Computed values

S substituting for O near the interface of amorphous SiO2 on single-layer MoS2, 2-coordinated site (all Si) in amorphous SiO2, 7.0 Å away from interface 2 | TASK (remark: one site in one model; shallow levels aren't counted) | q (stable for all EF in the 1L-MoS2 gap): 0.00 e